Calculations on MgNi2Si2 [I4/mmm] with r2SCAN yield a unit-cell edge length a of 3.806 Å, a lattice constant c of 9.545 Å, a ρ_calc of 4.752 g/cm^3 and a mean NN distance of 2.397 Å.